Calculated properties

Lu1 Si1 (space group Cmcm); PET-MAD-S 1.6 (machine-learned potential) (remark: without LO-TO splitting); maximum zone-center phonon frequency (no LO-TO splitting) 343 cm-1
SiGeO4 (space group Pnc2); r²SCAN; mass per unit volume 5.441 g/cc; mean nearest-neighbour (NN) spacing 1.779 Å; unit cell dimension a 4.632 Å; lattice parameter b 4.193 Å; c-axis length 5.176 Å; average nearest-neighbor distance at the 6-coordinate Si site 1.801 Å